Simulation summary

Calculations on the etch step (*Si)2(*SiH)SiH + H2O2(g) → (*Si)2SiH(OH) + *SiH(OH) (H2O2 breaking the Si-Si dimer bond; biaxially strained by -2%) on Si(100)-(2×1), with one H on each dimer atom (1.14 nm² cell) with HSE06-D3(BJ)//r²SCAN+rVV10 (remark: not checked against measurements) yield an adsorption energy before reaction (negative if bound) of -0.21 eV and a reaction energy (from the separated reactants to the product) of -5.09 eV.

Calculations on adsorbed Si3H8 on CoSi(100) (mixed Co/Si termination, 13.7 Si/nm² preadsorbed) (in-plane cell area 1.17 nm²) with rev-vdW-DF2 yield a longest Si-H bond length within the adsorbate of 1.50 Å and a Si-Si bond length within the adsorbate of 2.35 Å.

With optB86b-vdW on r²SCAN geometries, we obtain for In on N's site in MoN [Pnma] (rich limits set by the pure elements or spontaneous vacancies, ignoring other compounds) (remark: not checked against measurements; the perfect host can distort, which makes this less sure) a solution energy (Mo-rich, In from bulk In) of 7.95 eV and a solution energy (N-rich, In from bulk In) of 9.03 eV.

With transition-state theory on RPBE with r²SCAN+rVV10's prefactor, we obtain for a single Mg adatom at a close-packed step of Cu(100) (remark: the same calculation in r2SCAN+rVV10 missed its lab check on barriers) a rate per path of hopping on the terrace (25 °C) of 1.4e+08 s⁻¹, a rate per path of hopping on the terrace (100 °C) of 1.1e+09 s⁻¹, a rate per path of hopping on the terrace (250 °C) of 1.2e+10 s⁻¹ and a rate per path of hopping on the terrace (400 °C) of 4.3e+10 s⁻¹.

With PBEsol ΔSCF on r²SCAN+rVV10 geometries, we obtain for a C atom (in C8H12Pt; bonded to 3 C) of reacted Pt(MeCp)Me3 (split into C9H15Pt (on N and Si) and H (on N)) on beta-Si3N4 (0001) (clean surface) (θ = 0.67 nm⁻²) (remark: its lab check passed, but had no case like this; the surface is metastable, as it has a lower form; other products may be lower; less sure, as electrons probably drifted into a level that the hole pulls down) a core-level C 1s binding energy (from the vacuum level of the adsorbate-free surface, calibrated to one measured line) of 290.73 eV.

With r²SCAN+rVV10, we obtain for the reaction O-H* + TiCl4 → O-TiCl3* + HCl (first ligand exchange) on hydroxylated monoclinic HfO2(-111), with 2.3 terminal OH, 2.3 bridging OH and 2.3 H2O per nm² (1.31 nm² cell) (remark: this method missed its lab check on barriers; a lower path may exist; other bonds change too) an activation barrier (from the adsorbed state) of 0.95 eV, a transition-state energy (relative to the separated reactants) of -1.25 eV, a reverse barrier (from an intermediate) of 0.99 eV and an overall barrier (largest rise from any state to a later one, desorption included) of 0.95 eV.

Calculations on surface-bound AlCl2F on aluminum-terminated NiAl(100) with rev-vdW-DF2 (remark: this method missed its lab check) yield an adsorption energy (negative if bound) of -2.74 eV and a formation energy (against Al(s), HCl(g), HF(g) and H2(g)) of -5.99 eV.

Calculations on Ta on Hf's site in HfZrO4 [Pc] (net spin 2 μB at charge -1 and 1 μB at charge -2) with HSE06 (remark: one charge is never the lowest (negative U); from an extrapolated curve; such values missed their lab check) yield a relaxation energy (charge -2, from the geometry of charge -1) of 1.67 eV and a Huang Rhys factor (charge -2, from the geometry of charge -1) of 66.

With optB88-vdW//rev-vdW-DF2, we obtain for the elementary step CH3C(C)CH* → CH3CC* + CH* on RuAl(110) with mixed Al/Ru termination (remark: the same calculation in rev-vdW-DF2 missed its lab check) an activation barrier from the adsorbed reactant of 0.76 eV.

With r²SCAN+rVV10//rev-vdW-DF2, we obtain for the reaction Rh(acac)(CO)2* → Rh(CH3C(O)CHC(CH2)O)(CO)2* + H* on Rh(211) precovered with 7.3 CO per nm² (1.78 nm² cell, acac: acetylacetonate) (remark: the same calculation in rev-vdW-DF2 missed its lab check on clean surfaces' barriers; the barrier may be too high, as the path starts above the reactants' lowest state; the slab's lower magnetic state isn't used; it binds differently on the clean surface) an energy of the transition state less that on the clean surface, both relative to the gas of 1.66 eV.

With detailed balance with unit sticking on RPBE//rev-vdW-DF2, we obtain for Ni(CH2CHCH2)2 adsorbed on Ni-terminated δ-Ni2Si(100) (axes b < a < c) (remark: the same calculation in rev-vdW-DF2 missed its lab check on binding energies) a log10 of the desorption rate constant in s⁻¹ (200 °C) of 3.8, a log10 of the desorption rate constant in s⁻¹ (300 °C) of 6.3 and a log10 of the desorption rate constant in s⁻¹ (400 °C) of 8.0.

With PBEsol ΔSCF on r²SCAN+rVV10 geometries, we obtain for a surface N atom (bonded to 3 Al, and to Ru of the adsorbate; level with the adsorbate-free surface's top heavy atom; one of 2 alike) beside adsorbed RuCp2 (with a ligand detached from its metal) on bare AlN(10-10) surface (θ = 1.08 nm⁻²) (remark: its lab check passed, but had no case like this; partly dissociated, with a bond stretched by over 18%) a core-level N 1s binding-energy shift (relative to the substrate's own line) of -0.26 eV.